The Si-C pair (Si_Al–C_Al) in alpha-Al2O3 [R-3c] (charge -1, spin 1/2, about C1 symmetry, nucleus: O with 1 C at 1.41 Å and 2 Al at 1.83 to 2.10 Å, 1.41 Å from the atom with the most spin) was studied in HSE, where its oxygen-17 hyperfine interaction tensor eigenvalue closest to zero equals -2.82 MHz, its ¹⁷O principal hyperfine coupling constant (middle by magnitude) equals -5.46 MHz, its oxygen-17 hyperfine interaction tensor eigenvalue farthest from zero equals -47.6 MHz and its core-polarisation term of the isotropic ¹⁷O HFCC equals 9.24 MHz.
Within HSE, Sc on Zr's site in monoclinic ZrO2 [P21/c] (charge +1, spin 1, about C1 symmetry, nucleus: O with 3 Zr at 2.04 to 2.23 Å, 2.65 Å from the atom with the most spin) (remark: a lower, rearranged state exists) is found to have an oxygen-17 hyperfine interaction tensor eigenvalue closest to zero of -0.61 MHz, a ¹⁷O principal hyperfine coupling constant (middle by magnitude) of -1.43 MHz, an oxygen-17 hyperfine interaction tensor eigenvalue farthest from zero of -19.4 MHz and a core-polarisation term of the isotropic ¹⁷O HFCC of 5.40 MHz.
Ru replacing Ti (Ru_Ti) in rutile TiO2 [P42/mnm] (charge +3, spin 1/2, about Cs symmetry, nucleus: O with 3 Ti at 1.93 to 2.03 Å, 3.56 Å from the atom with the most spin, mean of 2 alike) was studied in HSE, where its oxygen-17 hyperfine interaction tensor eigenvalue closest to zero equals 0.30 MHz, its ¹⁷O principal hyperfine coupling constant (middle by magnitude) equals 0.48 MHz, its oxygen-17 hyperfine interaction tensor eigenvalue farthest from zero equals -4.63 MHz and its core-polarisation term of the isotropic ¹⁷O HFCC equals 1.22 MHz.
The W-Sc pair (W_Hf–Sc_Hf) in m-HfO2 (charge -1, spin 1, about C1 symmetry, nucleus: O with 1 W at 1.99 Å, 1 Hf at 2.03 Å and 1 Sc at 2.17 Å, 1.99 Å from the atom with the most spin) was studied in HSE, where its oxygen-17 hyperfine interaction tensor eigenvalue closest to zero equals 1.09 MHz, its ¹⁷O principal hyperfine coupling constant (middle by magnitude) equals 4.37 MHz, its oxygen-17 hyperfine interaction tensor eigenvalue farthest from zero equals -5.43 MHz and its core-polarisation term of the isotropic ¹⁷O HFCC equals 1.64 MHz.